Computed values

wurtzite Al0.67Sc0.33N with 8.33% of the anions replaced by As, fully relaxed, single Al32Sc16N44As4 SQS; DFT (LDA); basal-plane static dielectric constant at fixed strain 11.43; static relative permittivity εr along c at constant strain 14.88
wurtzite-type GaN with beryllium substituted on 4.17% and germanium on 4.17% of the cation sites, fully relaxed, single Ga44Be2Ge2N48 SQS; DFT (LDA) (remark: not checked against measurements); basal-plane static dielectric constant at fixed strain 9.78; static relative permittivity εr along c at constant strain 10.79